DFT results

| compound | theory | remark | result |
|---|---|---|---|
| Σ3 (55-7)//(-1-13) asymmetric [1-10] tilt boundary of a rock-salt TiN bicrystal | DFT (r2SCAN) | not checked against measurements | work of separation to the crystal's plain, relaxed faces 3.41 J/m²; work of cleaving the perfect crystal on the boundary's planes 5.92 J/m² |
| the Σ3 (77-2)/(1 1 10)[1-10] asymmetric tilt grain boundary in bcc Nb | DFT (r2SCAN) | not checked against measurements | work of separation to the crystal's plain, relaxed faces 4.03 J/m²; work of cleaving the perfect crystal on the boundary's planes 4.93 J/m² |
| bcc W Σ3[1-10](110)/(114) ATGB | DFT (r2SCAN) | not checked against measurements | work of separation to the crystal's plain, relaxed faces 5.42 J/m²; work of cleaving the perfect crystal on the boundary's planes 7.58 J/m² |
| Σ7 (41-50)[0001] symmetric tilt grain boundary in hcp Zr | DFT (r2SCAN) | not checked against measurements; r2SCAN puts another bulk phase lower; a lower structure may exist; may depend on the cell's size; the boundary is a wide layer | work of separation to the crystal's plain, relaxed faces 3.20 J/m² |
| twin boundary parallel to (-311) in β-phase Ga2O3 | DFT (r2SCAN) | not checked against measurements | work of separation to the crystal's plain, relaxed faces 2.56 J/m²; work of cleaving the perfect crystal on the boundary's planes 3.58 J/m² |
| [1-210] symmetric tilt grain boundary with (20-25) boundary plane in hcp Os | DFT (r2SCAN) | not checked against measurements; a lower structure may exist; may depend on the cell's size | work of separation to the crystal's plain, relaxed faces 5.89 J/m² |
| the Σ49 (9-14)[11-2] symmetric tilt grain boundary in fcc Al | DFT (r2SCAN) | not checked against measurements | work of separation to the crystal's plain, relaxed faces 1.61 J/m²; work of cleaving the perfect crystal on the boundary's planes 2.32 J/m² |
| the Σ7 (111) twist grain boundary in rock-salt MgO | DFT (r2SCAN) | not checked against measurements | work of separation to the crystal's plain, relaxed faces 10.00 J/m²; work of cleaving the perfect crystal on the boundary's planes 11.49 J/m² |
| (30-32)[1-210] symmetric tilt grain boundary in AlB2-type TiB2 | DFT (r2SCAN) | not checked against measurements | work of separation to the crystal's plain, relaxed faces 5.03 J/m²; work of cleaving the perfect crystal on the boundary's planes 7.77 J/m² |
| Σ99 (557)[1-10] symmetric tilt grain boundary in diamond-cubic Si | DFT (r2SCAN) | not checked against measurements; a lower structure may exist; may depend on the cell's size | work of separation to the crystal's plain, relaxed faces 2.57 J/m² |
| (20-21) twin boundary in TaN with the WC structure | DFT (r2SCAN) | not checked against measurements; a lower structure may exist | work of separation to the crystal's plain, relaxed faces 3.61 J/m² |
| Σ41 (443)[1-10] symmetric tilt grain boundary in bcc Ta | DFT (r2SCAN) | not checked against measurements; may depend on the cell's size | work of separation to the crystal's plain, relaxed faces 4.42 J/m² |
| (11-25) twin boundary in MoP with the WC structure | DFT (r2SCAN) | not checked against measurements | work of separation to the crystal's plain, relaxed faces 3.30 J/m²; work of cleaving the perfect crystal on the boundary's planes 5.39 J/m² |
| Σ9 (114)[1-10] symmetric tilt grain boundary in rock-salt TaC | DFT (r2SCAN) | not checked against measurements | work of separation to the crystal's plain, relaxed faces 3.18 J/m²; work of cleaving the perfect crystal on the boundary's planes 5.33 J/m² |
| the (121) twin boundary in monoclinic HfO2 | DFT (r2SCAN) | not checked against measurements | work of separation to the crystal's plain, relaxed faces 2.51 J/m²; work of cleaving the perfect crystal on the boundary's planes 3.98 J/m² |
| Σ3 asymmetric tilt GB in fcc Rh, (7 7 -11) plane of one grain facing (-5 -5 13) of the other, tilt axis [1-10] | DFT (r2SCAN) | not checked against measurements | work of separation to the crystal's plain, relaxed faces 4.04 J/m²; work of cleaving the perfect crystal on the boundary's planes 5.20 J/m² |
| (441)/(-2-25) asymmetric tilt boundary with a Σ11 misorientation about [1-10] in face-centred cubic Au | DFT (r2SCAN) | not checked against measurements; a lower structure may exist; may depend on the cell's size | work of separation to the crystal's plain, relaxed faces 1.76 J/m² |
| (21-33) twin interface in Re (hcp) | DFT (r2SCAN) | not checked against measurements | work of separation to the crystal's plain, relaxed faces 5.94 J/m²; work of cleaving the perfect crystal on the boundary's planes 7.44 J/m² |
| Σ51 (551)[1-10] symmetric tilt grain boundary in rock-salt HfN | DFT (r2SCAN) | not checked against measurements; a lower structure may exist | work of separation to the crystal's plain, relaxed faces 3.40 J/m² |
| Σ13 (431)[-111] symmetric tilt grain boundary in diamond-cubic C | DFT (r2SCAN) | not checked against measurements | work of separation to the crystal's plain, relaxed faces 7.71 J/m²; work of cleaving the perfect crystal on the boundary's planes 11.21 J/m² |
| Σ19 (331)[1-10] symmetric tilt grain boundary in diamond-cubic Ge | DFT (r2SCAN) | not checked against measurements | work of separation to the crystal's plain, relaxed faces 2.27 J/m²; work of cleaving the perfect crystal on the boundary's planes 2.54 J/m² |